DFT results

When Cs₂InCmI₆ in Fm3̄m is calculated with r2SCAN+rVV10, the computed SOC-corrected band gap is 1.47 eV.